Li$_2$SrPbN$_2$ [Fmmm] | DFT (PBE) | mean nearest-neighbour (NN) distance of lead for a coordination number of 4: 2.667 Å
Ge$_2$PbSiN$_4$O$_2$ [P1] | DFT (PBEsol) | mean nearest-neighbour (NN) distance of lead for a coordination number of 4: 2.117 Å
Hf2PbSi3N8 [Pm] | DFT (PBE) | mean nearest-neighbour (NN) distance of lead for a coordination number of 4: 2.158 Å | mean nearest-neighbour (NN) distance of hafnium for a coordination number of 4: 2.040 Å
SnPbSi3Ge5 [P1] | DFT (PBEsol) | mean nearest-neighbour (NN) distance of lead for a coordination number of 4: 2.696 Å